Calculated properties

HSE06 run on intermetallic ScHfZr6 (Amm2) finished: average DOS within approximately ±0.4 eV of the Fermi level = 0.588 states/eV per atom
r²SCAN+rVV10 run on intermetallic YNiAl2 (Cmcm) finished: average DOS within approximately ±0.4 eV of the Fermi level = 0.417 states/eV per atom
HSE12s run on Cu3AsTe4 (I-42m), neutral As-on-Te antisite, 32-atom cell finished: average DOS within approximately ±0.4 eV of the Fermi level = 0.245 states/eV per atom
r2SCAN run on Ti4MnAu3 (P4/mmm) finished: average DOS within approximately ±0.4 eV of the Fermi level = 0.712 states/eV per atom, spin polarization near the Fermi level = 8.86 %, maximum atom-resolved spin moment = 0.824 μ_B
PBEsol run on intermetallic Mg3Y3Rh2Zn (P31m), Lu_{Y}, 1 out of 9 finished: average DOS within approximately ±0.4 eV of the Fermi level = 0.640 states/eV per atom
LDA run on BaSrSi4 (P2/m) finished: average DOS within approximately ±0.4 eV of the Fermi level = 0.277 states/eV per atom, alloy formation enthalpy from the P-3m1 parent compounds BaSi2 and SrSi2 = 4.155 meV/atom
BEEF-vdW run on intermetallic ZrPdSn (P6_3/mmc) finished: average DOS within approximately ±0.4 eV of the Fermi level = 0.661 states/eV per atom
BEEF-vdW run on Sr2Ir5Ge4 (strontium iridium germanide) (Fmmm), neutral Va_{Ir} (site 2 of 3), cell size N_atoms = 33 finished: average DOS within approximately ±0.4 eV of the Fermi level = 0.404 states/eV per atom
PBEsol run on Pt (Fm-3m), Sn substituting for Pt, 1 in 27 finished: average DOS within approximately ±0.4 eV of the Fermi level = 1.321 states/eV per atom
TM run on ScTe (P63/mmc) finished: average DOS within approximately ±0.4 eV of the Fermi level = 0.655 states/eV per atom
SG4 run on La2ZrPd9 (P4/mmm), neutral La interstitial, 24-atom cell finished: average DOS within approximately ±0.4 eV of the Fermi level = 0.284 states/eV per atom
HSE06 run on intermetallic MnPt3 (P6_3/mmc), Cr_{Mn}, with 16.7% chromium finished: average DOS within approximately ±0.4 eV of the Fermi level = 0.527 states/eV per atom, spin polarization near the Fermi level = 3.82 %, cell spin magnetic moment = 32.69 μ_B, maximum atom-resolved spin moment = 4.376 μ_B
TM run on Zr3CuAl3Ge2 (P-62m) finished: average DOS within approximately ±0.4 eV of the Fermi level = 0.370 states/eV per atom
HSE06 run on intermetallic Ta3NbW2Ru2 (Pmm2), neutral W_{Ta} (site 1 of 3), cell size N_atoms = 32 finished: average DOS within approximately ±0.4 eV of the Fermi level = 0.327 states/eV per atom
r²SCAN+D3(BJ) run on WTiMo2S8 (Imm2), neutral Mo vacancy, 24-atom cell (remark: doubtful: the cell, or its vacuum, may be too small for this result) finished: average DOS within approximately ±0.4 eV of the Fermi level = 0.405 states/eV per atom
r2SCAN run on La4InCl5 (P-1), S substituting for Cl (site 2 of 3), 1 in 20 finished: average DOS within approximately ±0.4 eV of the Fermi level = 0.481 states/eV per atom
r²SCAN+D3(BJ) run on Nb2MoS5Se (Cm) finished: average DOS within approximately ±0.4 eV of the Fermi level = 0.607 states/eV per atom, polycrystalline shear modulus in the Voigt-Reuss-Hill approximation = 33.47 GPa, Hill-averaged Young's modulus = 83.05 GPa, VRH Poisson's ratio = 0.240
r2SCAN run on FePt4PdP (iron platinum palladium phosphide) (P4/mmm), neutral Va_{Pd}, cell size N_atoms = 28 (remark: not the ground state) finished: average DOS within approximately ±0.4 eV of the Fermi level = 0.529 states/eV per atom, spin polarization near the Fermi level = -50.52 %, cell spin magnetic moment = 18.61 μ_B, maximum atom-resolved spin moment = 3.663 μ_B
LDA run on NiPtBi2O8 (nickel platinum bismuth oxide) (P2/m), Zr_{Bi}, 1 out of 4 finished: average DOS within approximately ±0.4 eV of the Fermi level = 0.424 states/eV per atom, spin polarization near the Fermi level = -6.41 %, cell spin magnetic moment = 2.492 μ_B, maximum atom-resolved spin moment = 0.919 μ_B
r²SCAN+SOC run on Sr2RhPtN (P4/mmm) finished: average DOS within approximately ±0.4 eV of the Fermi level = 0.392 states/eV per atom
PBEsol run on SrMg11Pt (C2/m) finished: average DOS within approximately ±0.4 eV of the Fermi level = 0.498 states/eV per atom
MS0 run on intermetallic Ag7Cu2 (C2/m) finished: average DOS within approximately ±0.4 eV of the Fermi level = 0.265 states/eV per atom
LDA run on MnFe3Si8 (manganese iron silicide) (P4/mmm), As_{Si} (site 1 of 4), with 12.5% arsenic finished: average DOS within approximately ±0.4 eV of the Fermi level = 0.468 states/eV per atom, spin polarization near the Fermi level = 2.94 %, cell spin magnetic moment = 0.164 μ_B, maximum atom-resolved spin moment = 0.173 μ_B
r²SCAN+SOC run on LaRh2P2 (P3221), neutral P-on-Rh antisite (site 2 of 2), 30-atom cell finished: average DOS within approximately ±0.4 eV of the Fermi level = 0.497 states/eV per atom
HISS run on Sn3Ge7Si2 (C2) finished: average DOS within approximately ±0.4 eV of the Fermi level = 0.009 states/eV per atom
r2SCAN run on MnBiO4 (manganese bismuth oxide) (Cmmm), Cd_{Mn}, 1 out of 4 finished: average DOS within approximately ±0.4 eV of the Fermi level = 0.167 states/eV per atom, spin polarization near the Fermi level = 28.06 %, cell spin magnetic moment = 9.809 μ_B, maximum atom-resolved spin moment = 3.264 μ_B
PBEsol run on Ba5Ca (Amm2), neutral Ba-on-Ca antisite, 36-atom cell finished: average DOS within approximately ±0.4 eV of the Fermi level = 1.614 states/eV per atom
HSE06 run on LuCo3B2 (lutetium cobalt boride) (P6/mmm) finished: average DOS within approximately ±0.4 eV of the Fermi level = 0.250 states/eV per atom
PBEsol run on WMo8Pt3 (P2/m) finished: average DOS within approximately ±0.4 eV of the Fermi level = 0.834 states/eV per atom
SOGGA run on Na6FeS4 (P63mc) finished: average DOS within approximately ±0.4 eV of the Fermi level = 0.303 states/eV per atom, spin polarization near the Fermi level = -99.66 %, maximum atom-resolved spin moment = 3.149 μ_B
r²SCAN+SOC run on Zr3Sb4 (zirconium antimonide) (I4/mmm), Si_{Sb} (next to 4 Sb and 6 Zr), with 12.5% silicon finished: average DOS within approximately ±0.4 eV of the Fermi level = 0.486 states/eV per atom
HSE06 run on GdAgSi (P-62m), Hf substituting for Gd, 1 in 9 finished: average DOS within approximately ±0.4 eV of the Fermi level = 0.169 states/eV per atom, spin polarization near the Fermi level = 31.94 %, cell spin magnetic moment = 56.68 μ_B, maximum atom-resolved spin moment = 7.118 μ_B